Formula, Space group, System, Theory, Remark, Result, measured
CrAsTe, P213, -, PBEsol, -, magnetic moment 1.00 μB per atom, -
IrSn2, Fm-3m, "Be substituting for Sn, 6.25% Be", r2SCAN+SOC, -, density of states within about 0.4 eV of the Fermi level 0.442 states/eV per atom, -
L12 titanium trialuminide, -, "(111)-oriented surface, slab thickness = 11.4 Å", LDA, -, theoretical band gap 0.00 eV, "bulk TiAl3 (phase not stated): band gap = 0 eV (metallic, no gap)"
orthorhombic BaO8Cl2, Fddd, "neutral barium vacancy, simulation box of 44 atoms", MVS, -, net spin moment of the cell 2 μB; largest spin moment on one atom 0.127 μB, -
Ti4CoZn3, P4/mmm, "(110) surface, 10.7 Å film", SOGGA, -, work function 4.22 eV, -
orthorhombic Cs2Mg2Zn6As5P, Fmm2, -, SevenNet-l3i5 (machine-learned potential), -, formation energy -0.40 eV per atom, -
rhombohedral PdBi2MnO6, R3, "substitutional chromium impurity at the manganese site, substituted fraction x = 1/4", PBEsol+DMFT, not the ground state, largest lasting moment of a d shell in the paramagnet 3.054 μB; largest instantaneous moment of a d shell 3.238 μB, -
Ti3Cu4Ge2, P-62m, "(10-10) surface, 5.3 Å film", HISS, -, work function 3.68 eV, -
hexagonal CrRu3, P6_3/mmc, "(0001)-oriented surface, slab thickness = 6.3 Å", LDA+SOC, doubtful: it includes the strain energy of another functional's geometry, surface energy 3.04 J/m², -
Ba2CoSi2O7, C2/c, "neutral H interstitial, 24-atom cell", rev-vdW-DF2, -, net spin moment of the cell 5 μB; largest spin moment on one atom 2.481 μB, -
trigonal Pt2In3, P-3m1, "substitutional hafnium impurity at the indium site (11-fold site), dopant: Hf, 16.7%", HSE06, -, density of states within about 0.4 eV of the Fermi level 0.217 states/eV per atom, -
monoclinic Ag2Zn2InGa, Pm, -, r2SCAN, -, density of states within about 0.4 eV of the Fermi level 0.306 states/eV per atom; energy of mixing from AgZnGa and AgZnIn in the P3m1 structure 3.246 meV/atom, -
tetragonal GdRuSi, P4/nmm, "(100)-oriented surface, slab thickness = 4.2 Å", v2-sregTM, -, work function 3.61 eV, -
orthorhombic strontium peroxide, Cmcm, "substitutional lanthanum impurity at the strontium site, substituted fraction x = 1/12", WC, doubtful, theoretical widest gap near the Fermi level 1.675 eV, -
ordered Hf0.25Zr0.75S2, -, free-standing 2D crystal, N12, -, electron affinity 5.10 eV, -
anti-bixbyite magnesium nitride, -, "substitutional ruthenium impurity at the magnesium site, substituted fraction x = 1/24", PBEsol, -, theoretical gap between filled and empty levels 0.276 eV, -